Calculations on interstitial Ru (Ruᵢ) in α-Al₂O₃ (space group R3̄c, No. 167) (charge state +1, total spin 1/2, approximate point group Ci (-1)) with PBEsol on HSE06 geometries yield an integrated spin density summed over all Al sites of 0.01 electrons, an integrated spin density summed over all O sites of 0.27 electrons and an integrated spin density summed over all Ru sites of 0.72 electrons.
With HSE06, we obtain for Al on Ge's site next to N on O's site in alpha-quartz GeO2 (space group P3121) (charge +1, spin 1/2, about C1 symmetry) an integrated spin density summed over all Al sites of 0.00 electrons, an integrated spin density summed over all Ge sites of 0.01 electrons, an integrated spin density summed over all N sites of 0.67 electrons and an integrated spin density summed over all O sites of 0.33 electrons.
With DD-PBE0 on HSE06 geometries, we obtain for a substitutional Se impurity at the N site (Se_N) in wurtzite AlN (q = 0, S = 1/2, approximate Cs symmetry) an integrated spin density summed over all Al sites of 0.64 electrons, an integrated spin density summed over all N sites of 0.36 electrons and an integrated spin density summed over all Se sites of 0.00 electrons.
Calculations on an Al–Be defect pair (Al_C–Be_C) in C (space group Fd3̄m, No. 227) (net charge +1, S = 1 spin state, roughly trigonal (C_3v)) with HSE06 yield an integrated spin density summed over all Al sites of 0.09 electrons, an integrated spin density summed over all Be sites of 0.02 electrons and an integrated spin density summed over all C sites of 1.89 electrons.